{"compound": "ordered SrHf0.75Ti0.25O3", "space_group": "P-1", "system": "As_O (site 5 of 6), 1 in 24", "method": "DFT (r2SCAN)", "remark": "doubtful: it includes the strain energy of another functional's geometry", "substitutional energy [eV]": 8.7}